Q: What does HSE06 give for AlGaTe2 [P4/mmm]?
A: The atomic volume is 25 Å3/atom.